Calculated properties

compound & space group & functional & result \\
\hline
Pb2TlKCl6 & R3, rhombohedral & r²SCAN+rVV10 & density of states effective mass for electrons 7.5 m_e; effective density of states at the conduction band edge at 300 K 5.1e+20 per cm³; energy difference between the first and second conduction bands 0.05 eV; effective mass (holes) 0.76 m_e; density of states effective mass of holes 0.73 m_e; 300 K effective density of valence-band states NV 1.6e+19 per cm³ \\
CrSi & P4/nmm & DFT-r2SCAN & compression modulus 229 GPa \\